Computed values

At the HSE06 level, InAl5As5Sb (Pm, monoclinic) shows a theoretical widest DOS gap near the Fermi level EF of 1.412 eV and a theoretical electronic gap between occupied and empty levels of 1.412 eV.
According to HSE06, Zn7Se2Te5 (Cm, monoclinic) has a theoretical widest DOS gap near the Fermi level EF of 1.495 eV and a theoretical electronic gap between occupied and empty levels of 1.495 eV.
According to HSE06, Si substituting for In in InGa5P6 (R3) (1 in 4) has a theoretical widest DOS gap near the Fermi level EF of 1.907 eV and a theoretical electronic gap between occupied and empty levels of 0.000 eV.
According to DD-PBE0, cubic perovskite SrSiO3 has a theoretical widest DOS gap near the Fermi level EF of 5.801 eV and a theoretical electronic gap between occupied and empty levels of 5.801 eV.
According to HSE06, Lu-site Rh (Rh_Lu) in LuTaO4 (P2/c, monoclinic) (on 1 of 4 sublattice sites) has a theoretical widest DOS gap near the Fermi level EF of 3.593 eV and a theoretical electronic gap between occupied and empty levels of 3.593 eV.
At the HSE06 level, Mg3CdO4 (Cmmm, orthorhombic) shows a theoretical widest DOS gap near the Fermi level EF of 4.027 eV and a theoretical electronic gap between occupied and empty levels of 4.027 eV.
At the PBEsol+D3(BJ) level, MgCd2ZnO4 (Cm, monoclinic) shows a theoretical widest DOS gap near the Fermi level EF of 0.477 eV and a theoretical electronic gap between occupied and empty levels of 0.477 eV.
According to RS-DDH, O-site As (As_O) (next to 1 Sn) in Ruddlesden-Popper Ba2SnO4 (I4/mmm, tetragonal) (on 1 of 20 sublattice sites) (remark: doubtful: the run may have ended in a false, metastable or unconverged electronic or spin state) has a theoretical widest DOS gap near the Fermi level EF of 2.079 eV and a theoretical electronic gap between occupied and empty levels of 0.000 eV.
According to HSE06, MgGa2SnN4 (I-42m) has a theoretical widest DOS gap near the Fermi level EF of 2.433 eV and a theoretical electronic gap between occupied and empty levels of 2.433 eV.
According to HSE06, a neutral N vacancy (next to 2 Al and 2 In) in In2Al3N5 (C2) (30-atom cell) has a theoretical widest DOS gap near the Fermi level EF of 2.781 eV and a theoretical electronic gap between occupied and empty levels of 0.000 eV.
According to r2SCAN, a neutral Be vacancy defect (Vac_Be) in BeCu2Cl4 (I-42m, tetragonal) (35 atoms per supercell) has a theoretical widest DOS gap near the Fermi level EF of 2.772 eV and a theoretical electronic gap between occupied and empty levels of 0.000 eV.
According to HSE06, Sn-site Al (Al_Sn) in CaSn2S3 (I4/mmm, tetragonal) (on 1 of 10 sublattice sites) has a theoretical widest DOS gap near the Fermi level EF of 0.423 eV and a theoretical electronic gap between occupied and empty levels of 0.000 eV.
According to DSH, Na substituting for Cs in CsK2Sb (Fm-3m) (1 in 8) has a theoretical widest DOS gap near the Fermi level EF of 1.318 eV and a theoretical electronic gap between occupied and empty levels of 1.318 eV. In experiments on CsK2Sb (cubic, Fm-3m), the band gap is 1.0 eV (p-type photocathode).
At the HSE06 level, GaAl5PAs5 (Pmm2, orthorhombic) shows a theoretical widest DOS gap near the Fermi level EF of 2.059 eV and a theoretical electronic gap between occupied and empty levels of 2.059 eV.
According to HISS, PbHgZn2Te4 (Pmm2, orthorhombic) has a theoretical widest DOS gap near the Fermi level EF of 1.364 eV and a theoretical electronic gap between occupied and empty levels of 1.364 eV.
According to HSE06, In2PAs (Cm, monoclinic) has a theoretical widest DOS gap near the Fermi level EF of 0.851 eV and a theoretical electronic gap between occupied and empty levels of 0.851 eV.